At the r2SCAN meta-GGA level, antipolar orthorhombic (Pbca) ZrO2 with Sr on 6.25% of the cation sites and Ta on 12.5% of the cation sites (stress-free, one quasi-random Zr26Ta4Sr2O64 cell) (remark: not checked against measurements) shows an energy relative to the polar Pca21 phase of -5.2 meV per formula unit.
According to HSE06 on r²SCAN+rVV10 geometries, the antipolar Pbca phase of Hf$_{0.5}$Zr$_{0.5}$O$_{2}$ with Ge and Ti substituted on 6.25% and 6.25% of the cation sites, respectively (stress-free, Hf$_{14}$Zr$_{14}$Ge$_{2}$Ti$_{2}$O$_{64}$ SQS supercell, one configuration) (remark: not checked against measurements) has an energy relative to the polar Pca21 phase of 34.3 meV per formula unit.